DFT-LDA gives the (10-10) surface of Hf2As [P-62m] (6.2 Å film) a calculated bandgap energy of 0.00 eV.
r²SCAN predicts that a neutral Se monovacancy in Ga₂SSe₂ [I4₁md] (30-atom cell) has a calculated largest E_g near the Fermi energy of 1.637 eV and a calculated E_gap (HOMO-LUMO) of 1.637 eV.
PET-OMat-S (machine-learned potential) predicts that Co₂Rh₃Ru₂Ti [Pmm2] has an atomic volume of 13.5 Å³ per atom.
r²SCAN predicts that Ru5CuAl6 [Immm] has a N(E) within ~0.4 eV of E_F of 0.491 states/eV per atom.